Calculated properties

[GGA-PBEsol] NiPt (space group R-3m), (11-20) face, 9.3 Å slab (remark: doubtful: it includes the strain energy of another functional's geometry): surface energy = 2.71 J/m2
[MEAM (force field)] Fe3CoNi2 (space group C2/m), (010) face, 7.2 Å slab: surface energy = 2.12 J/m2